r2SCAN+U predicts that Ba₁₀Y₅Cu₁₅O₃₂ [P-1] has a formation energy relative to the convex hull of 10 meV per atom and a density ρ of 6.17 g/cm^3.